Relaxed structures from a DFT study of an extra F atom in amorphous TaC

They can include metastable forms, forms that only their symmetry keeps from distorting, and reference structures, such as a clean host or a free molecule. Many lattices were held, and may come from another functional. Learned potentials proposed many of the starting structures, and made any amorphous part.

A cell of the glass with one added F atom (56 C, 1 F and 56 Ta atoms), relaxed in r2SCAN:
113
Lattice="11.0923 0.0934 0.0204 0.0933 11.0498 0.0269 0.0204 0.0267 11.0192" pbc="T T T"
Ta 7.096 5.013 0.172
C 8.468 0.139 0.405
C 7.201 2.675 0.419
Ta 2.031 9.682 0.562
Ta 10.083 4.317 0.651
C 6.122 9.814 0.681
Ta 0.876 6.864 0.904
C 3.805 8.245 1.106
Ta 0.739 1.532 1.243
Ta 8.948 7.107 1.174
Ta 10.238 9.817 1.238
C 5.521 5.494 1.458
Ta 6.027 7.696 1.492
C 2.459 0.22 1.738
C 2.542 5.688 1.673
Ta 8.92 1.959 1.775
C 8.115 4.479 2.03
Ta 4.431 10.212 1.992
C 5.419 1.014 2.112
Ta 3.5 2.012 2.084
C 0.952 8.644 2.116
C 10.565 6.028 2.17
Ta 7.413 10.376 2.335
Ta 6.406 2.9 2.46
C 10.733 3.187 2.474
C 10.629 0.412 2.641
C 8.997 8.734 2.811
Ta 4.122 4.81 2.886
Ta 3.008 7.554 2.938
C 7.718 7.987 2.894
Ta 1.227 4.684 3.12
Ta 6.89 5.805 3.333
C 9.436 0.547 3.424
C 4.94 6.812 3.506
Ta 1.633 10.137 3.532
Ta 9.534 4.65 3.57
C 2.505 2.955 3.688
Ta 10.878 7.685 3.748
C 3.999 9.597 3.886
Ta 5 0.603 4.317
C 3.167 1.883 4.33
Ta 10.937 2.015 4.261
C 5.717 4.056 4.277
Ta 6.064 8.431 4.439
C 6.962 10.487 4.414
C 2.805 5.389 4.534
C 1.744 8.237 4.642
Ta 7.971 1.438 4.683
C 6.084 2.675 4.704
Ta 9.034 9.873 4.768
C 10.843 5.79 4.892
C 0.559 11.057 5.13
C 9.23 3.061 5.196
C 6.822 6.562 5.504
Ta 4.694 5.865 5.63
Ta 7.378 4.193 5.73
Ta 2.578 3.559 5.822
Ta 1.625 6.388 5.826
C 10.038 8.407 5.815
Ta 3.575 9.023 5.844
Ta 8.93 6.707 5.948
Ta 2.349 0.794 6.209
C 0.827 2.384 6.171
Ta 0.787 9.319 6.239
C 4.473 0.058 6.306
Ta 10.5 4.288 6.459
Ta 6.599 10.236 6.576
C 8.596 11.108 6.613
Ta 5.429 2.14 6.773
Ta 10.421 0.945 6.857
C 6.693 6.126 6.918
C 3.454 7.019 6.957
C 4.28 3.986 7.076
C 1.258 4.727 7.272
C 7.109 3.272 7.7
C 9.496 5.696 7.724
Ta 9.486 9.312 7.765
Ta 5.299 7.593 7.948
C 9.811 2.485 8.128
Ta 7.737 1.285 8.219
C 7.272 8.831 8.151
Ta 2.928 5.287 8.283
C 0.393 8.6 8.296
C 2.449 1.155 8.423
Ta 1.007 2.778 8.409
Ta 4.259 10.821 8.359
Ta 5.815 4.797 8.454
Ta 2.392 8.027 8.59
C 6.071 9.536 8.663
Ta 8.022 6.837 8.838
C 5.548 1.356 8.894
Ta 8.698 4.043 8.886
Ta 1.147 10.666 8.901
Ta 3.832 2.647 8.953
Ta 10.886 6.737 9.189
C 2.903 9.77 9.675
C 1.901 6.338 9.924
C 4.123 4.412 9.999
C 6.064 6.868 9.993
C 9.453 8.352 9.985
C 8.042 0.367 10.067
Ta 10.019 1.498 10.094
Ta 4.728 8.94 10.333
Ta 7.61 9.357 10.301
C 9.096 5.752 10.413
C 0.487 2.93 10.542
C 8.501 3.023 10.833
C 0.416 10.942 10.845
Ta 2.053 4.296 10.942
C 10.501 8.112 10.893
Ta 6.099 0.944 10.977
F 4.08 1.815 10.984
Ta 4.129 6.229 11.02

A cell of the glass after its guest was taken out (56 C and 56 Ta atoms), relaxed in r2SCAN:
112
Lattice="11.0923 0.0934 0.0204 0.0933 11.0498 0.0269 0.0204 0.0267 11.0192" pbc="T T T"
Ta 2.179 4.047 0.033
Ta 7.1 5.021 0.165
C 8.5 0.107 0.408
C 7.205 2.687 0.43
Ta 10.111 4.309 0.627
Ta 2.023 9.666 0.558
C 6.124 9.808 0.685
Ta 0.91 6.844 0.881
C 3.791 8.246 1.107
Ta 0.737 1.5 1.235
Ta 8.961 7.057 1.198
Ta 10.229 9.801 1.226
C 5.515 5.429 1.444
Ta 5.992 7.676 1.497
C 2.461 0.214 1.711
C 2.551 5.658 1.664
Ta 8.925 1.954 1.776
C 8.136 4.567 2.007
Ta 4.43 10.233 1.973
C 5.385 1.053 2.062
Ta 3.466 2.021 2.072
C 0.956 8.639 2.123
C 10.602 6.009 2.163
Ta 7.397 10.383 2.33
Ta 6.365 2.922 2.42
C 10.72 3.179 2.458
C 10.617 0.405 2.639
C 8.985 8.73 2.799
Ta 4.117 4.81 2.883
Ta 3.028 7.55 2.944
C 7.71 7.981 2.899
Ta 1.223 4.697 3.154
Ta 6.892 5.824 3.331
C 9.443 0.558 3.438
C 4.952 6.811 3.488
Ta 1.667 10.133 3.539
Ta 9.54 4.653 3.552
C 2.466 2.954 3.708
Ta 10.892 7.687 3.746
C 3.992 9.604 3.881
Ta 4.984 0.609 4.313
C 3.159 1.896 4.332
Ta 10.954 2.02 4.255
C 5.726 4.062 4.274
Ta 6.044 8.459 4.433
C 6.949 10.503 4.409
C 2.804 5.388 4.546
C 1.747 8.237 4.646
Ta 7.958 1.443 4.68
C 6.083 2.681 4.697
Ta 9.012 9.874 4.768
C 10.844 5.799 4.895
C 0.586 11.065 5.124
C 9.235 3.064 5.189
C 6.826 6.581 5.509
Ta 4.693 5.885 5.609
Ta 7.38 4.199 5.727
Ta 2.572 3.572 5.844
Ta 1.63 6.399 5.839
C 10.036 8.42 5.804
Ta 8.937 6.714 5.939
Ta 3.574 9.026 5.853
Ta 2.349 0.813 6.212
C 0.819 2.391 6.177
Ta 0.786 9.324 6.238
C 4.464 0.069 6.319
Ta 10.511 4.294 6.448
Ta 6.585 10.242 6.584
C 8.591 11.109 6.603
Ta 10.42 0.938 6.843
Ta 5.446 2.139 6.785
C 6.682 6.131 6.912
C 3.464 7.024 6.961
C 4.278 4.004 7.078
C 1.243 4.744 7.306
C 7.114 3.266 7.708
C 9.487 5.691 7.708
Ta 9.485 9.314 7.765
Ta 5.302 7.598 7.958
C 9.806 2.458 8.133
Ta 7.745 1.276 8.228
C 7.266 8.837 8.152
Ta 2.917 5.306 8.31
C 0.393 8.595 8.292
C 2.43 1.155 8.432
Ta 0.983 2.772 8.42
Ta 5.814 4.794 8.432
Ta 4.249 10.857 8.393
Ta 2.396 8.039 8.589
C 6.068 9.55 8.665
Ta 8.033 6.839 8.839
Ta 3.798 2.677 8.922
Ta 8.71 4.031 8.884
Ta 1.138 10.664 8.899
C 5.499 1.407 8.96
Ta 10.908 6.736 9.146
C 2.893 9.766 9.666
C 1.899 6.305 9.944
C 4.195 4.406 9.993
C 6.081 6.92 10.039
C 9.459 8.345 9.989
C 8.018 0.364 10.089
Ta 10.012 1.498 10.118
Ta 4.722 8.951 10.334
Ta 7.604 9.332 10.313
C 9.127 5.748 10.4
C 0.493 2.92 10.547
C 8.497 3.027 10.835
C 0.412 10.923 10.839
Ta 6.081 0.954 10.927
C 10.505 8.085 10.895
Ta 4.104 6.226 10.994

A cell of the glass with one added F atom (56 C, 1 F and 56 Ta atoms), relaxed in r2SCAN:
113
Lattice="11.2233 -0.0513 -0.0005 -0.0478 10.938 -0.0806 0.0015 -0.0796 11.1271" pbc="T T T"
C 8.515 1.95 0.139
Ta 1.542 2.796 0.079
C 1.743 9.242 0.113
Ta 7.256 4.003 0.271
C 8.787 9.129 0.296
C 5.798 0.359 0.431
C 0.412 1.142 0.362
Ta 0.763 5.659 0.531
C 4.802 8.475 0.459
C 10.901 10.845 0.564
Ta 4.418 1.988 0.763
Ta 10.903 8.678 0.786
Ta 3.724 4.914 0.971
C 8.032 8.126 1.03
C 11.089 3.624 1.198
Ta 6.146 6.864 1.167
Ta 2.908 7.837 1.496
Ta 1.892 0.047 1.631
Ta 7.202 1.309 1.602
C 7.899 5.446 1.674
C 2.835 2.884 1.906
C 5.934 2.998 1.862
Ta 10.334 1.622 2.032
Ta 5.025 9.973 2.177
C 2.046 5.874 2.28
Ta 9.667 4.502 2.424
Ta 8.356 9.781 2.491
C 4.792 6.154 2.574
C 3.316 1.729 2.681
Ta 1.357 3.93 2.81
C 10.295 8.593 2.848
C 2.966 9.633 2.828
Ta 8.563 7.038 2.991
Ta 6.324 4.632 3.173
C 6.643 0.19 3.331
Ta 0.374 7.017 3.343
C 0.676 0.965 3.392
C 9.482 2.821 3.626
Ta 5.273 2.009 3.763
Ta 3.325 5.765 4.035
Ta 5.85 7.527 4.029
C 10.07 5.774 4.176
Ta 2.567 0.341 4.251
C 7.891 8.559 4.285
Ta 10.757 10.143 4.35
Ta 8.215 1.229 4.464
C 4.557 4.089 4.464
C 6.99 3.01 4.558
C 7.261 5.912 4.714
Ta 3.061 8.615 4.711
Ta 11.088 2.277 4.917
C 1.601 3.816 4.862
Ta 8.616 4.193 5.143
C 1.746 6.903 5.094
Ta 5.904 10.388 5.107
C 7.151 8.655 5.484
C 1.333 9.864 5.451
C 4.611 3.224 5.575
C 4.548 7.049 5.552
C 9.913 0.684 5.686
Ta 9.013 7.115 5.826
C 1.801 3.141 6.047
Ta 5.633 5.189 5.993
Ta 0.377 5.302 5.975
C 4.041 10.541 5.965
C 9.977 8.98 6.248
C 7.341 0.54 6.489
Ta 0.586 8.101 6.544
Ta 3.495 1.766 6.604
Ta 6.428 2.462 6.635
C 10.232 3.603 6.68
C 9.615 4.983 6.97
Ta 3.094 6.873 7.053
Ta 8.159 9.733 7.128
Ta 11.098 10.743 7.138
Ta 6.019 7.813 7.185
Ta 9.128 1.796 7.311
Ta 2.647 9.909 7.378
C 8.04 7.322 7.729
C 1.192 6.247 7.835
C 1.829 0.86 7.885
Ta 0.788 2.675 7.912
C 4.234 5.332 8.004
Ta 5.455 10.638 8.016
C 5.105 1.952 8.156
Ta 7.775 4.861 8.18
C 5.67 5.788 8.151
C 4.15 8.592 8.354
C 0.565 9.206 8.386
Ta 10.617 5.529 8.834
C 10.448 1.162 8.91
C 8.527 6.873 8.906
C 7.438 10.453 9.04
Ta 2.442 4.807 9.132
Ta 3.402 1.442 9.323
Ta 5.212 3.924 9.308
Ta 1.437 7.71 9.538
F 6.393 7.911 9.512
Ta 6.793 1.566 9.72
C 0.57 4.058 9.72
Ta 0.958 10.81 9.726
Ta 4.517 6.864 9.799
C 8.862 4.539 10.006
C 5.066 0.293 10.3
Ta 10.03 2.882 10.258
Ta 3.635 9.597 10.256
Ta 9.162 0.006 10.363
C 3.514 3.322 10.426
C 10.899 6.976 10.47
C 2.656 6.231 10.755
C 5.622 5.332 10.914
Ta 8.895 6.481 10.868
Ta 6.708 9.457 10.899

A cell of the glass with one added F atom (56 C, 1 F and 56 Ta atoms), relaxed in r2SCAN:
113
Lattice="11.2233 -0.0513 -0.0005 -0.0478 10.938 -0.0806 0.0015 -0.0796 11.1271" pbc="T T T"
C 1.806 9.249 0.038
Ta 1.588 2.774 0.084
Ta 7.218 3.961 0.177
C 5.779 0.178 0.265
C 0.186 1.197 0.302
C 4.859 8.419 0.419
C 8.902 8.997 0.42
Ta 0.703 5.685 0.501
Ta 4.462 1.991 0.722
Ta 10.984 8.681 0.831
C 11.008 10.806 0.786
Ta 3.7 4.898 0.939
C 11.13 3.628 1.192
Ta 6.171 6.809 1.151
C 8.014 8.11 1.203
Ta 7.225 1.214 1.406
Ta 1.898 0.076 1.48
Ta 2.967 7.803 1.487
C 7.87 5.414 1.675
C 6.074 2.944 1.805
C 2.914 2.961 1.872
Ta 10.395 1.674 2.117
Ta 5.046 9.934 2.119
C 2.025 5.86 2.239
Ta 9.668 4.54 2.37
Ta 8.352 9.77 2.548
C 3.373 1.764 2.601
C 4.756 6.189 2.553
Ta 1.373 3.91 2.784
C 2.967 9.654 2.781
C 10.263 8.591 2.92
Ta 6.302 4.683 3.148
Ta 8.522 7.011 3.147
C 6.682 0.194 3.278
Ta 0.346 7.014 3.316
C 0.735 1.068 3.356
Ta 5.34 2.009 3.669
C 9.475 2.909 3.651
Ta 3.284 5.796 4.024
Ta 5.788 7.607 4.049
Ta 2.611 0.403 4.09
C 10.075 5.789 4.194
Ta 10.839 10.344 4.182
Ta 8.223 1.302 4.383
C 4.513 4.112 4.403
C 7.881 8.597 4.432
C 6.956 3.124 4.564
C 7.204 5.968 4.725
Ta 3.023 8.678 4.714
C 1.6 3.89 4.866
Ta 11.068 2.409 4.964
Ta 8.623 4.27 5.12
C 1.671 6.943 5.064
Ta 5.737 10.597 5.149
C 1.203 9.883 5.414
C 4.546 3.208 5.457
C 4.478 7.024 5.543
C 6.961 8.771 5.503
C 9.964 0.697 5.58
C 3.734 10.63 5.744
Ta 0.299 5.347 5.936
C 1.783 3.163 6.037
Ta 5.624 5.184 5.966
Ta 8.842 7.096 6.088
C 7.401 0.712 6.327
Ta 3.485 1.744 6.547
Ta 0.459 8.113 6.498
Ta 6.365 2.517 6.595
C 10.178 3.683 6.735
C 9.799 8.946 6.676
C 9.525 5.07 7
Ta 2.95 6.828 7.015
Ta 8.009 9.856 7.092
Ta 11.054 10.773 7.066
Ta 9.128 1.837 7.245
Ta 5.665 7.932 7.162
Ta 2.589 9.877 7.38
F 5.708 9.993 7.473
C 1.796 0.855 7.849
C 1.134 6.225 7.818
Ta 0.737 2.674 7.916
C 4.176 5.347 8.01
C 7.709 7.592 8.004
C 5.044 2.027 8.078
C 5.558 5.924 8.088
Ta 7.717 5.274 8.284
C 0.535 9.221 8.373
C 3.622 8.336 8.502
C 10.404 1.234 8.847
Ta 10.656 5.434 8.822
Ta 9.668 8.531 9.022
Ta 5.254 3.93 9.179
Ta 2.425 4.757 9.17
C 7.929 10.203 9.156
Ta 3.424 1.437 9.26
Ta 6.724 1.076 9.399
C 7.713 7.31 9.393
Ta 1.476 7.713 9.517
C 0.57 3.982 9.742
Ta 0.878 -0.055 9.766
C 8.804 4.587 9.922
Ta 4.496 6.866 9.869
C 4.912 0.407 10.277
Ta 3.667 9.612 10.27
Ta 10.012 2.914 10.447
C 3.547 3.3 10.38
C 10.801 7.029 10.355
Ta 9.331 0.066 10.713
C 8.114 1.913 10.715
C 2.649 6.229 10.726
Ta 6.88 9.162 10.849
C 5.582 5.298 10.897
Ta 8.838 6.454 10.956

A cell of the glass after its guest was taken out (56 C and 56 Ta atoms), relaxed in r2SCAN:
112
Lattice="11.2233 -0.0513 -0.0005 -0.0478 10.938 -0.0806 0.0015 -0.0796 11.1271" pbc="T T T"
C 1.85 9.27 0.03
Ta 1.58 2.783 0.093
Ta 7.207 3.992 0.177
C 5.715 0.119 0.308
C 0.178 1.218 0.314
C 4.857 8.397 0.422
C 8.889 9.024 0.447
Ta 0.689 5.688 0.491
Ta 4.444 1.983 0.74
C 11.007 10.809 0.733
Ta 10.987 8.688 0.824
Ta 3.699 4.902 0.945
C 11.121 3.616 1.218
Ta 6.17 6.802 1.155
C 8.009 8.115 1.212
Ta 7.264 1.222 1.325
Ta 1.892 0.069 1.495
Ta 2.954 7.813 1.476
C 7.871 5.412 1.667
C 6.066 2.938 1.773
C 2.894 2.948 1.89
Ta 10.359 1.615 2.142
Ta 5.047 9.938 2.087
C 2.009 5.869 2.244
Ta 9.643 4.496 2.389
C 4.747 6.188 2.547
C 3.349 1.741 2.608
Ta 8.363 9.789 2.562
Ta 1.357 3.921 2.792
C 2.987 9.654 2.778
C 10.263 8.59 2.925
Ta 6.306 4.68 3.144
C 6.68 0.201 3.243
Ta 8.513 6.999 3.152
Ta 0.333 7.01 3.329
C 0.694 1.002 3.411
Ta 5.359 2.006 3.643
C 9.443 2.857 3.676
Ta 3.278 5.805 4.012
Ta 5.769 7.6 4.038
Ta 2.6 0.375 4.112
C 10.049 5.785 4.222
Ta 10.783 10.292 4.279
C 4.529 4.129 4.385
C 7.86 8.572 4.434
Ta 8.209 1.258 4.452
C 6.97 3.079 4.525
C 7.18 5.963 4.733
Ta 3.007 8.666 4.718
C 1.566 3.852 4.861
Ta 11.049 2.366 4.979
Ta 8.579 4.261 5.136
C 1.667 6.933 5.069
Ta 5.741 10.589 5.142
C 4.526 3.229 5.439
C 1.239 9.891 5.442
C 4.452 7.062 5.528
C 6.895 8.763 5.467
C 9.892 0.682 5.689
C 3.803 10.633 5.775
Ta 0.31 5.329 5.952
Ta 5.558 5.252 5.985
C 1.747 3.206 6.073
Ta 8.954 7.073 6.069
Ta 3.473 1.777 6.534
Ta 0.501 8.117 6.512
C 7.256 0.703 6.57
Ta 6.358 2.576 6.564
C 9.853 8.937 6.599
C 10.167 3.683 6.752
C 9.528 5.066 7.007
Ta 2.967 6.834 7.03
Ta 8.009 9.807 7.015
Ta 11.093 10.785 7.114
Ta 5.699 7.965 7.182
Ta 9.13 1.869 7.312
Ta 2.647 9.892 7.39
C 1.151 6.22 7.833
C 1.825 0.863 7.86
Ta 0.763 2.681 7.93
C 5.016 2.075 8.04
C 4.197 5.375 8.009
C 7.762 7.601 7.963
C 5.585 5.958 8.123
Ta 7.724 5.3 8.268
C 0.569 9.233 8.378
C 3.685 8.368 8.498
Ta 10.661 5.438 8.832
C 10.434 1.24 8.867
Ta 9.673 8.521 8.966
Ta 6.773 0.978 9.114
C 7.98 10.136 9.093
Ta 5.251 3.951 9.155
Ta 2.421 4.765 9.167
Ta 3.464 1.452 9.256
C 7.696 7.345 9.374
Ta 1.501 7.734 9.532
Ta 0.935 -0.059 9.801
C 0.553 3.995 9.781
C 8.786 4.605 9.915
Ta 4.5 6.875 9.877
C 5.019 0.474 10.25
C 10.813 7.052 10.343
Ta 3.754 9.665 10.282
C 3.554 3.3 10.39
C 8.011 1.895 10.504
Ta 9.968 2.927 10.512
Ta 9.309 0.077 10.662
C 2.645 6.232 10.733
Ta 6.901 9.093 10.778
C 5.57 5.297 10.904
Ta 8.848 6.462 10.963
